## alpha-quartz silicon(IV) oxide, complex of a Si vacancy and the Li interstitial, charge -2, spin 1/2, about C1 symmetry, nucleus: Li with 4 O at 1.79 to 1.89 Å, part of the defect, 1.89 Å from the atom with the most spin
HSE06 results
remark: HSE06, which gave the structure, may spread the hole too far
net p spin on the atom (in its PAW sphere): -0.001 electrons